## Al₃ZnLa in I-4m2, lattice parameters set to LaZnGa₃ values
r²SCAN results
DOS near E_F (about ±0.2 eV): 0.257 states/eV per atom
intraband plasma frequency ω_p (isotropic average): 3.632 eV
bare in-plane plasma frequency ω_p,ab: 3.910 eV
intraband plasma frequency ω_p (E ∥ c): 3.000 eV
(ρλ)_avg over directions: 25.34 10⁻¹⁶ Ω m²
basal-plane resistivity scaling figure of merit (ρ_0λ): 22.88 10⁻¹⁶ Ω m²